Task: estimate the DFT (PBEsol) result for Li₆O₂ClBr (space group P4/mmm) (-1% (001) biaxial strain) (remark: doubtful).
Answer: orientationally averaged effective hole mass (harmonic average) 1.134 m0

Task: estimate the r2SCAN+rVV10 result for HfSnSi₂O₈ (space group Pmmm).
Answer: orientationally averaged effective hole mass (harmonic average) 1.492 m0

Q: What does DFT (PBE) give for Al₂LuLaO₆ (space group R3) (remark: doubtful)?
A: The orientationally averaged effective hole mass (harmonic average) is 1.642 m0.

Task: estimate the DFT (PBEsol) result for AlGa₂As₃ (space group Imm2) (+1.6% uniaxial strain parallel to [010]).
Answer: orientationally averaged effective hole mass (harmonic average) 0.089 m0